Compound	System	Functional	Remark	Result
adsorbed WO(CH3)F3 on W(110)	-	rev-vdW-DF2	some starts fell apart, so it may be short-lived	longest C–H bond in the adsorbed species 1.16 angstrom; longest W–F bond in the adsorbed species 2.10 angstrom; W–O bond length in the adsorbate 2.14 angstrom
CH3CH2OH(ad) on a Ru(0001) slab preloaded with 1.9 C5H4Et groups per nm²	in-plane cell area 1.59 nm²	rev-vdW-DF2	-	longest C–H bond in the adsorbed species 1.11 angstrom; C–C bond length in the adsorbate 1.51 angstrom; C–O bond length in the adsorbate 1.45 angstrom; O–H bond length in the adsorbate 0.99 angstrom
Ta(CH2)(CH3) adsorbed on Si-terminated TaSi2(10-12)	-	rev-vdW-DF2	-	longest C–H bond in the adsorbed species 1.12 angstrom
Co(CH3)Cl* on Al/Co-terminated CoAl(110)	-	rev-vdW-DF2	-	longest C–H bond in the adsorbed species 1.19 angstrom; Co–Cl bond length in the adsorbate 2.15 angstrom
CH3Cl adsorbate on the silicon-terminated (112) face of tetragonal-phase WSi2	-	rev-vdW-DF2	-	longest C–H bond in the adsorbed species 1.10 angstrom; C–Cl bond length in the adsorbate 1.80 angstrom